Calculated properties

Crystal & Space group & Case & Functional & Remark & Result \\
\hline
In2ZrF6 & P-3m1 & Tl substituting for In, 25% Tl & OFR2 & - & computed widest DOS gap near the Fermi level E$_{F}$ 3.417 eV; computed energy gap between occupied and unoccupied states 3.417 eV \\
CoO$_{2}$ & - & Ru dopant on a Co site in a sheet, 1 of 12 replaced & r2SCAN & doubtful & density of states N(E) averaged over approximately E$_{F}$ ± 0.4 eV 0.348 states/eV per atom \\
rhombohedral Al$_{4}$Co$_{2}$NiPt & R-3m & neutral antisite Al on the Pt sublattice, periodic cell with 32 atoms & PBEsol & - & density of states N(E) averaged over approximately E$_{F}$ ± 0.4 eV 0.575 states/eV per atom; spin polarisation near the Fermi level -3.86 %; maximum site-projected spin moment 0.220 μ_B \\
tetragonal ordered CdSe$_{0.8}$Te$_{0.2}$(100) & I-4 & 14.6 Å thick & HSE06 & - & VBM depth below vacuum 6.05 eV \\
Ti3Ta3Si4 & C2 & neutral Ti vacancy (site 1 of 2), 30-atom cell, from the pure elements & HSE06 & doubtful: it includes the strain energy of another functional's geometry & E$_{f}$ 4.23 eV \\
cubic Cu & Fm-3m & - & r2SCAN+SOC & - & density of states N(E) averaged over approximately E$_{F}$ ± 0.4 eV 0.288 states/eV per atom \\
tetragonal Al$_{4}$Ge$_{2}$RhY$_{2}$(101) & I4/mmm & 8.1 Å thick & mTASK & - & density of states N(E) averaged over approximately E$_{F}$ ± 0.2 eV 0.441 states/eV per atom \\
orthorhombic AsNb$_{6}$P$_{7}$Ta$_{2}$ & Amm2 & neutral P self-interstitial, supercell size: 32 atoms, reference: pure elements & r2SCAN & doubtful & E$_{f}$ 2.94 eV \\
ScHf3N2 & P-3m1 & neutral O interstitial, 36-atom cell & PBEsol & - & density of states N(E) averaged over approximately E$_{F}$ ± 0.4 eV 0.632 states/eV per atom \\
Cd4Hg2S5Te & C222 & neutral S-on-Hg antisite, 24-atom cell & r2SCAN & - & computed widest DOS gap near the Fermi level E$_{F}$ 1.042 eV; computed energy gap between occupied and unoccupied states 1.042 eV \\
cubic Mo$_{5}$Ta$_{3}$ & Im-3m & - & mBEEF & - & density of states N(E) averaged over approximately E$_{F}$ ± 0.4 eV 0.571 states/eV per atom \\
tetragonal MnSiSm & P4/nmm & - & PBEsol+U & - & magnetic moment 2.73 μ_B/atom \\
cubic In$_{2}$Zn & Fm-3m & - & LDA & doubtful & density of states N(E) averaged over approximately E$_{F}$ ± 0.4 eV 0.324 states/eV per atom \\
monoclinic S$_{5}$Sc$_{6}$Se & C2/m & P dopant on a S site (site 2 of 3), 1 of 20 replaced & r2SCAN+D3(BJ) & - & substitution energy 0.69 eV \\
Fe2Pd6Ag & C2/m & - & r2SCAN & - & volume per atom 14.7 Å3/atom \\
tetragonal Ag$_{4}$Sn(110) & I4/m & 13.8 Å thick & r2SCAN & - & average nearest-neighbor distance ⟨d$_{NN}$⟩ 2.843 Å; vertical distance between the film's topmost and bottommost nuclei 12.56 Å; minimum interatomic distance 2.796 Å \\